Computed values

compound	symmetry	case	theory	remark	result
Mg2PN3	Cmc21	Pd substituting for Mg, 1 in 12	DFT (PBEsol)	-	ΔE_sub 4.1 eV
Mo2SSe3	Pmm2	Cr substituting for Mo (site 3 of 4), 1 in 8	DFT-LDA	doubtful: it includes the strain energy of another functional's geometry	ΔE_sub 0.9 eV
RhTeBr	C2/m	sheet, 2 layers	TASK	-	effective mass of electrons 0.38 mₑ
BiSn₂Ga	#122	-	HSE06 hybrid DFT	-	N(E) within ~0.4 eV of EF 0.076 states/eV per atom
Zn₆TiZr₅	#65	(010) slab, 20.7 Å thick film	DFT-LDA	-	workfunction 4.2 eV
NbGe2	P6422	-	AM05	-	N(E) within ~0.4 eV of EF 0.353 states/eV per atom
GaBP₂	#115	-	B3LYP	-	calculated largest gap near EF 1.724 eV; calculated ε(lowest unoccupied) − ε(highest occupied) 1.724 eV
Cu₄Ba₄P₂SbAs	#44	-	r2SCAN meta-GGA	-	N(E) within ~0.4 eV of EF 0.204 states/eV per atom